La3TiSb5 in P63/mcm, elements: metals by r2SCAN+rVV10 => energy of the cheapest swap of two unlike atoms 3.37 eV
AlHfCo2 in No. 225, elements: metals by r²SCAN => energy of the cheapest swap of two unlike atoms 1.83 eV